Compound	Functional	Remark	μ_spin(Ho) [μB]	lab value
hcp Ho	B3LYP	4f moments left out	0.36	ordered moment = 9.7 μB (for Ho, approximate, conical spin arrangement about c axis, neutron diffraction)